First-principles data

* diamond (carbon), Li interstitial (Liᵢ), in the q = +1 charge state: DFT (PBEsol) (remark: from a small supercell, whose images affect the defect strongly) distance from Li to C (the 4 nearest C) 1.62 Å, stretching force constant between Li and C (the 4 nearest C) 16.2 eV/Å², distance from Li to C (the 5th to 10th nearest C) 1.83 Å, stretching force constant between Li and C (the 5th to 10th nearest C) 6.7 eV/Å²
* 4H-silicon carbide in P6₃mc, #186, Li at the Si position (Li_Si), 4H, Si(k) site, neutral charge state, 3 unpaired electrons: DFT (r2SCAN) distance from Li to C (the 3 nearest C) 2.08 Å, stretching force constant between Li and C (the 3 nearest C) 3.0 eV/Å², distance from Li to C (the 4th nearest C) 2.12 Å, stretching force constant between Li and C (the 4th nearest C) 2.2 eV/Å²